| formula | symmetry | theory | specific surface energy [J m-2] |
|---|---|---|---|
| monoclinic ordered Mg0.3Zn0.7F2 (100) | P2/m | r²SCAN | 0.71 |